Computed values

crystal; system; theory; remark; segregation energy from a substitutional site in bulk Cu (negative if bound) [eV]
Bi at the Σ11 (113)[1-10] symmetric tilt grain boundary in fcc Cu; substituting on the most open Cu site, one solute atom per 0.85 nm²; r2SCAN; this method missed its lab check; -0.59